First-principles data

Calculations on the initial uptake of RuO4 after the inhibitor N,N-dimethylaniline (100 Pa; a layer with a one-molecule gap in each cell wherever it stays) on bare TiN(100) versus amorphous SiO2 with 4.1 OH per nm² (precursor at 10 Pa) with transition-state theory on r²SCAN+rVV10 (no better than guessing on published processes) (remark: this method missed its lab check on sticking probabilities; first steps on ideal surfaces, not a film's selectivity; one patch of a glass that a learned potential made; the limits are for a further step that takes 1 s or no time; the slab has a lower form; this approach missed its lab check on selectivity) yield a lower bound on log₁₀(r_TiN(100)/r_SiO2) at 150 °C of 11.3, a lower bound on log₁₀(r_TiN(100)/r_SiO2) at 250 °C of 10.0, a lower bound on log₁₀(r_TiN(100)/r_SiO2) at 350 °C of 9.1, an upper end of the estimated range of log10 of the TiN(100)-to-SiO2 uptake rate ratio at 150 °C of 23.4, an upper end of the estimated range of log10 of the TiN(100)-to-SiO2 uptake rate ratio at 250 °C of 22.0 and an upper end of the estimated range of log10 of the TiN(100)-to-SiO2 uptake rate ratio at 350 °C of 21.1.